| formula | symmetry | system | theory | result |
|---|---|---|---|---|
| LuPd₂Au₂ | No. 65 | spin-orbit: if heavy | the Boltzmann equation for a metal (on r²SCAN's electron-phonon coupling, with PBEsol's spin-orbit correction) | phonon-limited resistivity at 300 K in r2SCAN, with any correction for spin-orbit coupling 9.72 μΩ cm; phonon-limited resistivity at 300 K along the best direction 6.60 μΩ cm; ratio of the highest to the lowest resistivity by direction 2.35; mean free path of electrons at 300 K in r2SCAN, with any correction for spin-orbit coupling 29.2 nm; Drude lifetime of the electrons at 300 K in r2SCAN, with any correction for spin-orbit coupling 33.6 fs; resistivity at 300 K of a square wire 8 nm wide in r2SCAN, with any correction for spin-orbit coupling 21.5 μΩ cm |
| KAu | Fm-3m | - | r²SCAN+rVV10 | shear modulus 6 GPa; Young's modulus 15 GPa |